Computed values

Crystal; Case; Method; Remark; Harmonic wavenumber (intensity-weighted mean) [cm-1]
a-SiO₂ terminated by OH at an areal density of 4.1 nm⁻²; band of the antisymmetric deformation of CH3 bonded to Si (4 modes per cell) at the reacting site after the step O-H* + SiMe3(NEt2) → O-SiMe2(NEt2)* + CH4, 1.5 nm² per periodic cell; GGA-PBEsol; "such values missed their lab check in r2SCAN+rVV10; one small patch, and a learned potential made the glass; the product may have lower forms"; 1377